Calculated properties

We ran PET-OMat-S (machine-learned potential) on CaNi$_2$P$_2$ (space group I4/mmm) and found that its lowest q = 0 optical phonon frequency ν$_{opt}$ (minus sign if imaginary) is 125.7 cm-1.